First-principles data

Crystal; Case; Functional; Remark; Result
Al-substituted 3C-SiC (F-43m, 1.56% of the C sublattice, dopant concentration 7.6×10²⁰ cm⁻³); neutral dopants on a regular lattice, r2SCAN cell of the dopant-free crystal, SOC off; TASK on r2SCAN geometries; not checked against measurements; "magnetic moment per dopant 1 μB; magnetic moment on Al 0.15 μB; magnetic moment on Al's neighbors 0.20 μB"
P63mc 4H-SiC with 6.25% Ga occupancy of the Si sublattice (3.0×10²¹ cm⁻³); periodic array of neutral dopants, site beside 4 C (hexagonal), at the undoped r2SCAN lattice, site symmetry 3m; DFT (r2SCAN); "not checked against measurements; another form is close in energy, and other methods may prefer it; the moment in the relaxation may come from a coarse k-mesh"; magnetic moment per dopant 0.10 μB